{"formula": "TiW3C2", "sg": "P63/mmc", "xc": "DFT (PBEsol)", "average volume per atom [Å³ per atom]": 12.6}